Calculated properties

NaCP (space group Cc) by r2SCAN -> average electron effective mass 0.75 mₑ
Ca2HgO2Cl2 (space group C2/m) by r2SCAN -> average electron effective mass 0.64 mₑ
Be2Hg2Zn3Te7 (space group R3m) by r2SCAN -> average electron effective mass 0.10 mₑ
CaAl2ZrO6 (space group R3) by LDA (remark: doubtful) -> average electron effective mass 1.99 mₑ
CsRbMgSe2 (space group I-4m2) by PBEsol -> average electron effective mass 0.23 mₑ
Mg2Cd2SeTe3 (space group Fmm2) by r2SCAN -> average electron effective mass 0.16 mₑ
Cu2CoSiS4 (space group Pc) by r2SCAN+rVV10 (remark: not the ground state; doubtful) -> average electron effective mass 1.88 mₑ
Te2As2Se (space group R-3m) by MGGAC (remark: doubtful) -> average electron effective mass 0.15 mₑ
Al6BAs7 (space group R3m) by r2SCAN+D3(BJ)-ATM -> average electron effective mass 0.13 mₑ
In2Sb2S3Se3 (space group R3m) by r2SCAN -> average electron effective mass 0.27 mₑ
Cs2MgPbTe4 (space group I-42m) by LDA (remark: doubtful: the gap is so narrow that the bands may be inverted) -> average electron effective mass 0.32 mₑ
K3CuO2 (space group Ibam) by r2SCAN+D3(BJ) -> average electron effective mass 0.80 mₑ
RbK2P (space group Fm-3m) by LDA -> average electron effective mass 0.12 mₑ
TiGe3C4 (space group R3m) by AM05 -> average electron effective mass 0.69 mₑ
BiGeSbSe4 (space group R3m) by r2SCAN -> average electron effective mass 0.94 mₑ
LuSc3N4 (space group P-6m2) by HSE06 -> average electron effective mass 0.38 mₑ